Computed values

transition-state theory on ωB97M-V//r2SCAN+rVV10 run on Si0.5Ge0.5(100)-(2×1), with one Cl on each dimer atom, reaction SiH4 → SiH3* + H* (opening one of the surface's Si-Ge bonds), 1.22 nm² cell, gas at 10 Pa (remark: r2SCAN+rVV10 missed its lab check on sticking probabilities; one random arrangement of the alloy; with estimated vibrations) finished: base-10 logarithm of the unimolecular rate constant from the adsorbed state in s⁻¹ at 250 °C = -8.4
HSE06 on r2SCAN+rVV10 geometries run on substrate-free Hf0.5Zr0.5O2 film with a thickness of 6 cation layers, cut parallel to the (011) plane of the polar Pca21 crystal, polar axis c, Hf and Zr in alternate planes, 1×2 cell, with 1 × (O²⁻ added on the positive face and O²⁻ taken off on the negative face) per 75 Å² cell (remark: not checked against measurements; the k-mesh can miss a band edge) finished: ionization energy at the positive polar face = 6.88 eV, IP on the negative side of the polarization = 6.57 eV, electron affinity (positive polarization face) = 1.95 eV, electron affinity of the negative polar surface = 1.64 eV, calculated Eg (counting any surface states) = 4.93 eV
CCSD(T)//PBE0-D3(BJ) run on gas-phase reaction Ti(NEtMe)(OMe)3 → Ti(OMe)3 + NEtMe (remark: not checked against measurements) finished: bond strength as the dissociation enthalpy at T = 298 K = 303.6 kJ/mol
scalar-relativistic CCSD(T) run on isolated neutral Fe–Te atom pair, lowest electronic state found, head-on collision, by centre-of-mass energy (remark: not checked against measurements) finished: r_min at 1 eV = 1.861 Å, r_min at 3 eV = 1.773 Å, r_min at 10 eV = 1.602 Å, r_min at 30 eV = 1.385 Å, r_min at 300 eV = 0.864 Å, r_min at 1000 eV = 0.619 Å
PBE0-D4//rev-vdW-DF2 run on solid Al(C3H9As)Br3 (C3H9As has SMILES C[As](C)C), molecular crystal, space group P21/m, 2 formula units per primitive cell, hypothetical packing copied from the Ga analogue (remark: the same calculation in rev-vdW-DF2 missed its lab check on differences between like compounds; melting and decomposition are ignored; this method overstates metal-organics' vapor pressures, on average over tenfold) finished: log10 of the vapor pressure in Pa at 25 °C = -2.4, log10 of the vapor pressure in Pa at 75 °C = 0.2, log10 of the vapor pressure in Pa at 125 °C = 2.1, log10 of the vapor pressure in Pa at 175 °C = 3.6, temperature for a sublimation pressure of 1 Torr = 400 K
r2SCAN on HSE06 geometries run on diamond cubic Si (Fd-3m), vacancy of Si next to interstitial F, charge -1, spin 1, about C3v symmetry, nucleus: Si with 4 Si at 2.35 to 2.36 Å, 3.89 Å from the atom with the most spin, mean of 3 alike (remark: the isotropic part lacks core polarization) finished: A_iso(²⁹Si) = -12.7 MHz, A_dip(²⁹Si) (A∥ = A_iso + 2A_dip) = -1.56 MHz
HSE06 on r2SCAN geometries run on amorphous 4:1:1 indium-gallium-zinc oxide, In atom (bonded to 6 O at 2.04 to 2.33 Å), defect-free, quenched sample 2 (remark: such values missed their lab check, which had only other elements; a learned potential made the glass; the sign means little, as η is near 1) finished: C_Q(¹¹⁵In) = -149 MHz
B2GP-PLYP-D3(BJ)//ωB97X-D3(BJ) run on gas-phase dissociative ionization e⁻ + RhCp(py) → Rh(py)⁺ (rearranged) + Cp + 2 e⁻, py: pyridine (remark: not checked against measurements) finished: 0 K thermochemical threshold energy = 10.43 eV
RPBE ΔSCF on r2SCAN+rVV10 geometries run on Ir(111) (clean surface), Cl atom (bonded to 3 Ir of the surface) of the adsorbed product of the step TaCl5 → TaCl4* + Cl*, coverage 0.98 per nm² (remark: not checked against measurements; the product may have lower forms) finished: shift in chlorine 2p3/2 binding energy, referred to the vacuum level by adding the adsorbate-free surface's work function, from the average for nonequivalent Ta-bonded Cl atoms in TaCl5 vapor = -1.70 eV
r2SCAN run on NiSi (Pnma), Ag migration by the interstitial mechanism, axes b < a < c finished: q_Bader(Ag) at the transition state = -0.39 e, m_Ag at the TS = 0.0 Bohr magnetons, saddle-point relaxation volume = 23.9 Å3, d_min(Ag-Si) at the TS = 2.31 Å, d_min(Ag-Ni) at the TS = 2.37 Å
scalar-relativistic LDA run on isolated neutral Ar–Hf atom pair, lowest electronic state found, relative to the separate atoms (remark: not checked against measurements; lacks spin-orbit coupling, which matters here) finished: two-body interaction energy at 1.6 Å separation = 12.53 eV, two-body interaction energy at 1.8 Å separation = 5.507 eV, two-body interaction energy at 2 Å separation = 2.362 eV, two-body interaction energy at 2.2 Å separation = 0.932 eV, two-body interaction energy at 2.4 Å separation = 0.332 eV, two-body interaction energy at 2.6 Å separation = 0.094 eV
PBE0-D3(BJ)/SMD//B3LYP-D4 run on the aqueous cleavage of the Si-Si bond of Si(SiH3)2(OH)-SiH3 (a cluster model of silicon) by F⁻, 1 further explicit water, etchant at 1 mol/L, associative path (remark: this method missed its lab check; with so few waters the separated reactants lie too high, so the etchant seems too reactive) finished: relative Gibbs energy of the pre-reactive complex (25 °C, separated reactants as zero) = -15.0 kJ/mol, Gibbs energy of activation Δ‡G for TS1 measured from the isolated reactants (formation of the Si-F bond, 25 °C) = 10.3 kJ/mol, Gibbs free energy of the first intermediate (adduct) relative to the separated reactants at 25 °C = 7.6 kJ/mol, relative Gibbs energy of TS2 (Si-Si cleavage, 25 °C, separated reactants = 0) = 27.2 kJ/mol, Gibbs free energy of the second intermediate (bond cleaved, new group on the central atom) relative to the separated reactants at 25 °C = 20.1 kJ/mol, Gibbs free energy of the product complex relative to the separated reactants at 25 °C = -60.8 kJ/mol
ωB97X-D3(BJ) run on gaseous RhH(CO)3, name: tricarbonylhydridorhodium finished: ZPE correction = 0.857 eV, min. harmonic vib. freq. = 36 cm⁻¹, highest harmonic vibrational frequency = 2244 cm⁻¹
r2SCAN+rVV10 run on one Nb atom on a freestanding ML h-BN membrane with a double-vacancy (DV) defect (remark: this method missed its lab check) finished: Eb at the lowest-energy site, relative to the free atom (positive = bound) = 9.10 eV, energy at the top of the pass-through barrier, relative to the atom far from the sheet = -8.03 eV, energy change on moving one Nb atom from the bulk to its most stable site = -2.33 eV, formation energy of the pass-through transition state, referenced to bulk Nb = -1.26 eV, most favorable site energy, adatom on the perfect sheet as reference = -8.17 eV, energy of the penetration transition state referenced to the adatom on the pristine sheet = -7.10 eV
r2SCAN+rVV10 run on substrate-free HfO2 film with a thickness of 6 cation layers, cut parallel to the (011) plane of the polar Pca21 crystal, polar axis c, with 3 H2O taken up on each face and 1 × (H⁺ taken off on the positive face and H⁺ added on the negative face) per 37 Å² cell (remark: not checked against measurements; some molecules are loosely bound and turn easily; sensitive to the arrangement of H; the k-mesh can miss a band edge) finished: ionization energy at the positive polar face = 6.49 eV, IP on the negative side of the polarization = 6.69 eV, electron affinity (positive polarization face) = 1.37 eV, electron affinity of the negative polar surface = 1.58 eV, calculated Eg (counting any surface states) = 5.11 eV
ωB97M-V//r2SCAN+rVV10 run on SiOCH model surface of methylated a-SiO2 (2.8 Si-CH3/nm², 1.4 OH/nm²), reaction O-H* + Ru(acac)2(CO)2 → O-Ru(acac)(CO)2* + Hacac (Ru(acac)2(CO)2 = bis(acetylacetonato)dicarbonylruthenium), 1.45 nm² cell (remark: r2SCAN+rVV10 missed its lab check on barriers; one patch of a glass that a learned potential made; the slab may have a lower form) finished: activation barrier relative to the adsorbed state = 1.25 eV, ETS − E(separated reactants) = 0.07 eV